formula	space group	case	functional	remark	result	expt.
mullite-type Bi2Al4O9(001)	-	-	the study of adsorption in HSE06 (starting from r2SCAN's structures)	-	adsorption energy of H by HSE06 0.32 eV	-
Mg2RuZn3	R-3m, No. 166	-	r²SCAN	-	shear modulus 49 GPa; Young's modulus 127 GPa	-
Y4Cu33	P-3m1, No. 164	-	r²SCAN	-	bulk modulus 133 GPa	-
Sc3O	P63/mcm, No. 193	-	r²SCAN	-	bulk modulus 87 GPa	-
RbGa3O5	Pmma	-	r²SCAN	-	shear modulus 69 GPa; Young's modulus 180 GPa	-
BaTi2As2O	P4/mmm, No. 123	-	r²SCAN	-	volume 20.1 Å³ per atom	-
LaRu2SbN(110)	Cmcm, No. 63	-	r²SCAN	-	work function 2.72 eV	-
Hf3C	R-3m, No. 166	-	r²SCAN	-	net moment 0.00 μB per atom	-
Rb6NaLiSi8	P213, No. 198	spin-unpolarized	r2SCAN+rVV10	-	bulk modulus 19 GPa	-
Sc5MgAl4	P4/mmm, No. 123	-	r²SCAN	-	shear modulus 44 GPa; Young's modulus 110 GPa	-
double perovskite Ca2AlNbO6	-	-	HSE	-	calculated least direct gap 5.17 eV	-
Sr16AgZr7O32	P-1, No. 2	-	r2SCAN0	the magnetic order is undecided	net moment 0.02 μB per atom	-
K6Si2H5S4F	P1, No. 1	-	HSE	-	calculated band gap 4.54 eV	-
Hg3O2Cl2	P21/c, No. 14	-	r2SCAN+rVV10	-	energy of formation -0.60 eV per atom	-
ZnBe3Se4	C2, No. 5	-	r2SCAN+rVV10	-	density 4.64 g/cm³; energy above competing phases 10 meV/atom; cohesive energy 3.92 eV/atom	-
LiMg2Ni(311)	Fm-3m, No. 225	spin-unpolarized	r²SCAN	-	surface energy 1.08 J/m²	-
ScO(OH)	I4/m	-	r²SCAN	-	energy of formation -2.77 eV per atom	ScO(OH) (orthorhombic): formation enthalpy -1093.3 kJ/mol (298 K)
Ce2GeSi	P21/m, No. 11	-	r²SCAN	-	energy of formation -0.79 eV per atom	-
CsTh6Al7Sn2Si9	P-6m2, No. 187	-	r²SCAN	-	surface energy of the lowest termination of the easiest face 0.32 J/m²; work function of the lowest termination of the easiest face 1.44 eV	-
LaSi2	P6/mmm	-	r²SCAN	-	net moment 0.00 μB per atom	-
MgHg2Te3	P3m1, No. 156	-	evGW0 from r2SCAN	-	least direct gap by evGW0 0.62 eV	-
Sc6Pd7Al17	Fm-3m	-	r²SCAN	-	density 5.03 g/cm³; cohesive energy 4.56 eV/atom; states at Fermi level 0.509 per eV per atom	-
Nd4CuAl3O12	P-1	-	r²SCAN	-	volume 10.8 Å³ per atom	-
Sc2ZrTaOs3Ir	Pmm2, No. 25	-	r²SCAN	-	density 14.09 g/cm³; cohesive energy 7.35 eV/atom; states at Fermi level 0.134 per eV per atom	-
Ti12CuB6C6	P-1, No. 2	spin-unpolarized	r²SCAN	-	density 4.77 g/cm³; cohesive energy 6.56 eV/atom; states at Fermi level 0.282 per eV per atom	-
Ba3SrTi4O12	I4mm, No. 107	-	r2SCAN, at 0 K, by one route	-	spontaneous polarisation 37.0 μC/cm²	-
Zn16PdTi15O48	R3, No. 146	-	r2SCANh	-	calculated band gap 3.37 eV	-
BaCo2P4	I4/mmm, No. 139	-	r²SCAN	-	density 5.22 g/cm³; cohesive energy 4.26 eV/atom; states at Fermi level 0.469 per eV per atom	-
Pd20In4B3	P-3m1	(0001) surface	r²SCAN	-	work function 4.79 eV	-
KBa2Au4(103)	I-42d, No. 122	-	r²SCAN	-	surface energy 0.43 J/m²	-
CsNb3Sn5	P6/mmm, No. 191	-	r²SCAN	-	volume 31.0 Å³ per atom	-
Ac2CoSi	P-3m1, No. 164	-	r2SCAN+rVV10	-	energy of formation -0.34 eV per atom	-